Calculated properties

Formula & Space group & Case & Theory & Remark & Surface energy [J/m2] \\
\hline
CdAlSbS & R3m, #160 & (11-20) surface, 10.6 Å thick film & N12 & doubtful: it includes the strain energy of another functional's geometry & 0.37 \\
ZrAuGa & P6_3mc, #186 & (11-20) surface, 8.7 Å thick film & optPBE-vdW & doubtful: it includes the strain energy of another functional's geometry & 1.68 \\